Calculated properties

## (2×1)-reconstructed Si$_{0.5}$Ge$_{0.5}$(100) with each dimer atom capped by a single Cl, surface Si atom (bonded to 3 Ge, and to O of the adsorbate; 3.2 Å below the adsorbate-free surface's top heavy atom) beside reacted O2 (split into 2 × O (on Si)), adsorbed at an areal density of 0.82/nm²
r2SCAN ΔSCF on r2SCAN+rVV10 geometries results
remark: one random arrangement of the alloy; other products may be lower
E$_B$(Si 2p3/2) (adsorbate-free surface E$_{vac}$ = 0, calibrated to one experimental line): 106.01 eV
Si 2p3/2 relative binding energy (substrate line set to zero): 0.70 eV
Si 2p3/2 BE shift from the substrate line (initial-state part only): 0.42 eV
final-state (screening) contribution to the Si 2p3/2 binding energy shift from the substrate line: 0.28 eV

## SiCl$_4$* → SiCl$_3$* + Cl* on Co/Si-terminated CoSi(100) with 6.8 Cl per nm² already adsorbed, surface cell area 1.17 nm²
harmonic transition-state theory on r2SCAN+rVV10//rev-vdW-DF2 results
remark: the same calculation in rev-vdW-DF2 missed its lab check on clean surfaces' barriers; the surface itself rearranges; the layer rearranges into a higher form than its reference, and a lower one may exist; DFT didn't follow the whole path; the slab's lower magnetic state isn't used; may be too fast, as any rise to the separated fragments isn't counted
lg(k$_{fwd}$/s⁻¹) at 200 °C: -8.4
lg(k$_{fwd}$/s⁻¹) at 300 °C: -5.0
lg(k$_{fwd}$/s⁻¹) at 400 °C: -2.6
log10 γ (reaction probability per gas-phase collision with the surface, no blocking by the layer, 300 °C): -17.6

## otherwise H-covered Si(001)-2×1 with unrebonded SB steps, reaction GaCl3(g) → GaCl2* + Cl* (dissociative adsorption) at two neighbouring atoms of a step's edge (bare Si and bare Si), 4.73 nm² cell
HSE06-D3(BJ)//r2SCAN+rVV10 results
remark: r2SCAN+rVV10 missed its lab check on barriers; a barrierless path may exist; a higher saddle may lie on the way; a spin crossing wasn't calculated; the saddle covers only a later part of the step; the saddle covers only part of the step
reverse activation energy: 0.46 eV

## HfO2 (space group Pca21), Si on Hf's site next to Zr on Hf's site, charge -1, C1 symmetry
r2SCAN results
average distance between the defect Si atom and 3 neighboring O atoms: 1.692 Å
net spin magnetic moment: 1 Bohr magnetons

## Nb4N3 (space group I4/mmm), Ga on N's site, the lowest of the inequivalent sites, rich limits set by the pure elements or spontaneous vacancies, ignoring other compounds
r2SCAN results
remark: not checked against measurements
dissolution energy of Ga from bulk Ga (Nb-rich): 3.86 eV
dissolution energy of Ga from bulk Ga (N-rich): 6.03 eV

## the reaction Ir(CH2CHCHCH2)Cp(g) + 1/2 CH3CH(CH3)OH(g) → Ir(s) + CpH(g) + CH2CHCHCH2(g) + 1/2 CH3C(CH3)O(g)
ωB97M(2) with measured sublimation enthalpies results
remark: the same calculation in ωB97M-V missed its lab check
reaction enthalpy ΔH at T = 298 K: 0.88 eV

## elementary step SiH$_4$* ⟶ SiH$_3$* + H* on a Rh(111) surface precovered with hexafluoroacetylacetonate at 1.3 nm⁻², 1.57 nm² cell, hfac: hexafluoroacetylacetonate
RPBE//rev-vdW-DF2 results
remark: no saddle, as the path falls straight to the products; further bonds break past the saddle; the top lies below the separated reactants or products
proposed-path peak energy vs. separately adsorbed products: 2.01 eV
maximum energy along the proposed reaction path, relative to the gas-phase reactant: 0.03 eV

## strontium-doped Hf$_{0.5}$Zr$_{0.5}$O$_2$ in the polar Pca2_1 phase, Sr on 3.12% of cation sites with compensating V_O on 1.56% of O sites, (111) thin film, in-plane biaxial strain 0%, one Zr$_{16}$Hf$_{15}$SrO$_{63}$ quasirandom supercell, homogeneous ferroelectric switching along the Pbcm path in which O²⁻ penetrates the cation planes
PBEsol results
remark: the same calculation in r2SCAN+rVV10 missed its lab check; real films switch at far lower fields
intrinsic coercive field from max. dE/dP along the path, forward switching: 18.2 MV/cm
E$_c$ (intrinsic, max. path slope, backward): 16.9 MV/cm